compound, space group, system, functional, remark, result
HfSiGe2O8, P-1, P-1 order with 67% unlike pairs, DFT-r2SCAN, -, average volume per atom 9.7 Å³/atom
trigonal ordered In0.375Ga0.625Se0.625S0.375, "P3m1, trigonal", +0.75% biaxial strain in the (0001) plane, rev-vdW-DF2, -, CBM effective mass 0.10 mₑ
tetragonal MnCu7, "I4/mmm, tetragonal", on the lattice of MnPt7, DFT-r2SCAN, -, magnetic moment per atom 0.00 Bohr magnetons per atom
Mo4Au, Fmmm, -, DFT-r2SCAN, -, DOS near E_F (about ±0.2 eV) 0.595 states/eV per atom
hexagonal BaLiBi, "P63/mmc, hexagonal", -, M06-2X, -, calculated band gap 3.08 eV
Ti4CrMoNi2, P4/mmm, -, PET-OMat-S (machine-learned potential), -, lowest zone-centre optic mode frequency (negative when imaginary) 88.57 cm-1
monoclinic NiPS3, "C2/m, monoclinic", "+3% uniaxial strain along [100], other dimensions held", rev-vdW-DF2, -, magnetic moment per atom 0.00 Bohr magnetons per atom
tetragonal GdNiO2, "P4/mmm, tetragonal", -, DFT-HSE06, -, DOS near E_F (about ±0.2 eV) 0.077 states/eV per atom; spin polarisation in the vicinity of the Fermi level 83.21 %; Voigt–Reuss–Hill shear modulus 71.14 GPa; E_VRH 186.2 GPa; elastic modulus C11 353.7 GPa; elastic modulus C12 146.4 GPa
orthorhombic PtCoAl, "Pnma, orthorhombic", -, DFT-r2SCAN, doubtful; without LO-TO splitting, highest optical phonon frequency at Γ 333 cm-1
monoclinic C6H8I2N2Ni, "P2/c, monoclinic", -, rev-vdW-DF2, -, calculated smallest direct gap 0.833 eV
NiO, -, two-dimensional crystal, DFT-HSE06, -, magnetic moment per atom 0.00 Bohr magnetons per atom
CaSnSb2, I-42d, -, DFT-PBEsol, doubtful, unit cell dimension c 9.767 angstrom
triclinic ZnInGaSe3Te, "P1, triclinic", P1 order with 67% unlike pairs, vdW-DF-cx, -, CBM effective mass 0.13 mₑ
monoclinic Co2Pd3Mn4, "C2/m, monoclinic", -, PET-OMat-S (machine-learned potential), without LO-TO splitting, highest optical phonon frequency at Γ 243 cm-1
tetragonal UOS, "P4/nmm, tetragonal", -, DFT-r2SCAN, doubtful, elastic modulus C13 103.3 GPa; elastic modulus C33 188.5 GPa; elastic modulus C44 71.13 GPa; Hill-averaged Poisson ratio 0.293; polycrystalline longitudinal sound velocity 4.950 km/s; polycrystalline transverse sound velocity 2.679 km/s
trigonal Hf4SnS9Se, "P3m1, trigonal", -, SevenNet-l3i5+D3(BJ) (machine-learned potential), without LO-TO splitting, highest optical phonon frequency at Γ 349 cm-1
Sr2Au6Sn, C2/m, -, PET-OMat-S (machine-learned potential), -, enthalpy of formation -0.56 eV atom⁻¹
1T-ZrTe2, -, -, rev-vdW-DF2, -, average volume per atom 29.9 Å³/atom
rhombohedral BeCd3S2Se2, "R3m, rhombohedral", -, PET-OMAD-S (machine-learned potential), -, elastic modulus C44 16.20 GPa; Hill-averaged Poisson ratio 0.379; polycrystalline longitudinal sound velocity 3.978 km/s; polycrystalline transverse sound velocity 1.755 km/s; Debye temperature (elastic) 205.6 K
monoclinic Hf2VS2Se4, "Cm, monoclinic", -, rev-vdW-DF2, -, calculated band gap 0.00 eV
monoclinic CdPb4Se2Te3, "C2/m, monoclinic", at 1.5 GPa, DFT-PBEsol, doubtful: the gap is so narrow that the bands may be crossed or inverted, calculated smallest direct gap 0.687 eV
Li10SiP2Se12, P42mc, +1% uniaxial strain along [100], DFT-r2SCAN, -, average volume per atom 22.6 Å³/atom
rhombohedral HgIn4As4Te, "R3m, rhombohedral", -, DFT-r2SCAN, -, average volume per atom 29.8 Å³/atom
chalcopyrite CdGeAs2, I-42d, +1.5% biaxial strain in the (110) plane, MS1, -, E_strained − E_unstrained 3.893 meV/atom; ⟨σ_∥⟩ (tension positive) 1.655 GPa